Simulation summary

Eu₂PdH₄ in Pnma, #62; hybrid DFT (HSE06); computed bandgap: 1.66 eV
La₈IrGa₂ in C2/m, #12; DFT (r2SCAN); computed bandgap: 0.00 eV
Sc₂OSe₂ in C2/m, #12; hybrid DFT (HSE06); computed bandgap: 1.97 eV
Na2Tl2PtO6 in C2/m; hybrid DFT (HSE06); computed bandgap: 2.26 eV
Hf3BSe3 in P21/m; hybrid DFT (HSE06); computed bandgap: 0.00 eV
AgPb₂MnCl₈ in P2/m, #10; hybrid DFT (HSE06); computed bandgap: 0.00 eV
BiAlS₂ in P3m1, #156; r²SCAN+rVV10; computed bandgap: 0.00 eV
CrCoAl₁₂ in Amm2, #38; DFT (r2SCAN); computed bandgap: 0.00 eV
La₃Pt₂Ge₃ in Cmcm, #63; DFT (r2SCAN); computed bandgap: 0.00 eV
EuAu in Pnma; DFT (r2SCAN); computed bandgap: 0.00 eV
BaPd₂Ga₂ in P2₁/c, #14; DFT (r2SCAN); computed bandgap: 0.00 eV
Rb₄AuI₂Br in P2/m, #10; hybrid DFT (HSE06); computed bandgap: 3.94 eV
Sc₆FeBi₂ in P6̄2m, #189; DFT (r2SCAN); computed bandgap: 0.00 eV
NaCu₂AcF₈ in I422, #97; DFT (r2SCAN); computed bandgap: 2.47 eV
La₃OsO₈ in P1̄, #2; hybrid DFT (HSE06); computed bandgap: 1.43 eV
YPt₄Ag in F4̄3m, #216; DFT (r2SCAN); computed bandgap: 0.00 eV
TiNbNi2 in P4/mmm; DFT (r2SCAN); computed bandgap: 0.00 eV
SrNi(PO₄)₂ in C2/m, #12; hybrid DFT (HSE06); computed bandgap: 2.09 eV
Sr₃FeRuO₇ in I4mm, #107; r²SCAN+U; computed bandgap: 0.00 eV
Cs₂RbGaBi₂ in Ibam, #72; hybrid DFT (HSE06); computed bandgap: 0.64 eV
Tl2O in R-3m; GW (G0W0 from r²SCAN); computed bandgap: 1.07 eV
Ca₄SiBr₄ in C2/m, #12; hybrid DFT (HSE06); computed bandgap: 0.97 eV
SrPbU₂O₈ in R3̄m, #166; hybrid DFT (HSE06); computed bandgap: 3.13 eV
BaBiO₂F in P2₁/m, #11; hybrid DFT (HSE06); computed bandgap: 3.94 eV
C₁₄H₁₅N₃ in P1̄, #2; hybrid DFT (HSE06); computed bandgap: 1.92 eV
Cs₄Rb₂Zn₂O₅ in C2/m, #12; hybrid DFT (HSE06); computed bandgap: 3.03 eV
Zr2O in P42/mnm; DFT (r2SCAN); computed bandgap: 0.00 eV
Rb₅LaO₄ in Pmmn, #59; r²SCAN+rVV10; computed bandgap: 1.77 eV
La₃InSn₃ in C2/m, #12; hybrid DFT (HSE06); computed bandgap: 0.00 eV
Cs₃BS₃ in P2₁/c, #14; hybrid DFT (HSE06); computed bandgap: 3.51 eV
TaFeOsGa in F4̄3m, #216; hybrid DFT (HSE06); computed bandgap: 1.13 eV
KRhBr4 in C2/c; hybrid DFT (HSE06); computed bandgap: 2.86 eV